DFT results

When a slab model of the (110) surface of LaPt (thickness of about 13 Å, with substitution of the outermost La by Sc) is calculated with BLYP, the electronic density of states near the Fermi level (within about 0.2 eV) is 0.627 states/eV per atom. When the (10-10) surface of Mg6MnGa2 (P-62m) (13.9 Å film) is calculated with DFT-r2SCAN (remark: not the ground state), the electronic density of states near the Fermi level (within about 0.2 eV) is 0.475 states/eV per atom and the largest local spin magnetic moment μ_spin is 4.186 Bohr magnetons. When TiNbMo₅ (010) (No. 42) (11.2 Å slab) is calculated with DFT-r2SCAN, the electronic density of states near the Fermi level (within about 0.2 eV) is 0.896 states/eV per atom. When a slab model of the (110) surface of Hf₂ZnIn (thickness of about 8 Å, with substitution of the outermost In by Al) is calculated with DFT-r2SCAN, the electronic density of states near the Fermi level (within about 0.2 eV) is 0.892 states/eV per atom. When MoCo₃Al₂ (101) (No. 123) (5.2 Å slab) is calculated with DFT-PBEsol, the electronic density of states near the Fermi level (within about 0.2 eV) is 0.839 states/eV per atom. We ran DFT (LDA) on NbNi₃ (001) (No. 59) (13.5 Å slab) and found that its electronic density of states near the Fermi level (within about 0.2 eV) is 0.670 states/eV per atom. When CoAuIn₃ (11-20) (No. 156) (6.7 Å slab) is calculated with optB88-vdW, the electronic density of states near the Fermi level (within about 0.2 eV) is 0.653 states/eV per atom. We ran DFT-PBEsol on Hf₅MnFe₄ (No. 123) and found that its electronic density of states near the Fermi level (within about 0.2 eV) is 0.453 states/eV per atom, its spin polarization near the Fermi level is -30.03 %, its shear modulus (VRH average) is 85.26 GPa, its Young's modulus E in the Hill approximation is 221.5 GPa, its elastic constant C11 is 348.6 GPa and its elastic constant C12 is 104.3 GPa. We ran DFT-r2SCAN on Hf₂CoGe₂ (100) (No. 127) (9.3 Å slab) and found that its electronic density of states near the Fermi level (within about 0.2 eV) is 0.377 states/eV per atom. When AuBi (P63/mmc) is calculated with DFT-HSE06, the electronic density of states near the Fermi level (within about 0.2 eV) is 0.335 states/eV per atom and the avg. Fermi velocity vF is 10.98 10⁵ m/s. When Hf₃Ru₂Ir (101) (No. 123) (9.2 Å slab) is calculated with rev-vdW-DF2, the electronic density of states near the Fermi level (within about 0.2 eV) is 0.635 states/eV per atom. When Pu₂Ni₂Sn (100) (No. 127) (3.5 Å slab) is calculated with HISS (remark: not the ground state), the electronic density of states near the Fermi level (within about 0.2 eV) is 0.494 states/eV per atom, the spin polarization near the Fermi level is 43.83 % and the largest local spin magnetic moment μ_spin is 4.735 Bohr magnetons.